Within r2SCAN+rVV10 with HSE06 band edges, a missing Cu atom in CuYBaSe3 (Cmcm) (optimal growth conditions for forming the defect) is found to have a defect formation energy ΔHD,q (q = +1, EF = EV) of 1.17 eV, a defect formation energy ΔHD,q (q = 0, EF = EV) of 0.73 eV and a defect formation energy ΔHD,q (q = -1, EF = EV) of 0.77 eV. Zn migration by the vacancy mechanism in Zn2(TeO3)Br2 (Pccn) (charge: 2, path: the easiest) was studied in r2SCAN+rVV10 on a learned potential's paths, where its migration energy ΔEm equals 0.61 eV. The (10-11) surface of Nb2Be17 (R-3m) (ending in Be over 2 Be) was studied in r2SCAN, where its work function φ equals 4.83 eV. In2CaAs2(10-11) (R-3m) (terminated by In over As, from the bulk band edges) was studied in r2SCAN+rVV10, where its CBM depth below vacuum equals 3.37 eV. ZnCuF4(101) (C2/c) (terminated by 2 F over CuZn) was studied in r2SCAN, where its bulk CBM minus lowest unoccupied surface-state energy equals 0.39 eV and its mean in-plane tensile surface stress equals 0.8 N/m. Within r2SCAN with HSE06 band edges, a missing Mg atom in Zn2MgSe3 (Cc) is found to have an E_ZPL (electron capture, initial charge -1) of 1.38 eV, a Franck–Condon shift for electron capture at charge -1 of 0.42 eV, a mean phonon energy ħω for electron capture at q = -1 of 22 meV, a lower bound on the Huang–Rhys factor S for electron capture in charge state -1 of 18.7, a classical electron capture barrier for charge state -1 of 0.55 eV and a vertical emission energy for radiative electron capture by the -1 state of 0.96 eV. Within r2SCAN with HSE06 band edges, H at an interstitial site in Ag5YSr2S6 (C2/m) (optimal growth conditions for forming the defect) is found to have a defect formation energy ΔHD,q (q = +1, EF = EV) of 0.29 eV, a defect formation energy ΔHD,q (q = 0, EF = EV) of 2.08 eV and a defect formation energy ΔHD,q (q = -1, EF = EV) of 3.34 eV. Within r2SCAN, AgPt2Ni(10-11) (R-3m) (terminated by half a plane of Ag over Pt) is found to have a change in distance of the outermost Ag atoms from the slab midplane on relaxation of 0.02 Å. The (001) surface of KSbS2 (C2/c) (ending in S over KSb, from the bulk band edges) was studied in HSE06, where its IP equals 5.10 eV. Within r2SCAN+rVV10, PuRb2O2Cl4(110) (C2/m) (terminated by Cl over Rb) is found to have a local moment on the plutonium atoms nearest the surface of 1.63 Bohr magnetons. Cu on Zn's site in 6H-ZnS (P63mc) (site 2b at 1/3 2/3 0.83) was studied in r2SCAN with HSE06 band edges (remark: further charges may be stable), where its (0/1-) charge transition level above the VBM equals 1.16 eV and its (0/1-) charge transition level below the CBM equals 2.23 eV. When ZnS (phase not stated) is measured, the defect level above the valence band is 1250 meV (for Cu, acceptor) and the defect level above the valence band is 1.2 eV (for Cu, acceptor, approximate). Within r2SCAN, the (110) surface of Mg (Im-3m) (ending in Mg over Mg) is found to have a change in distance of the outermost Mg atoms from the slab midplane on relaxation of 0.05 Å. A dilute Si impurity in Cu6YO8 (Fm-3m) was studied in r2SCAN (remark: it replaces Cu; with a chemical potential of -0.44 eV for the replaced atom), where its solution energy relative to the elemental solute equals -3.84 eV. Within r2SCAN, a neutral missing Pd atom in AgPd4Sc5 (P4/mmm) (Wyckoff position 2h (0.5, 0.5, 0.1), in the Pd-rich limit) is found to have an E_f (unrelaxed) of 2.23 eV and a ΔM_tot of 0.0 Bohr magnetons. Within r2SCAN, the (010) surface of ZrAuZnSn (Pmmm) (ending in AuSn over ZrZn) is found to have a work function φ of 4.67 eV. Within r2SCAN, Cr2LaSi2C(001) (P4/mmm) (terminated by Si over Cr2C) is found to have a work function φ of 4.63 eV.